{"compound": "RuPtPd₄Bi₆", "space_group": "R3̄", "method": "rev-vdW-DF2", "remark": "doubtful: it includes the strain energy of another functional's geometry", "energy of mixing from PtPd2Bi3 and RuPd2Bi3 in the R-3c structure [meV/atom]": 0.079}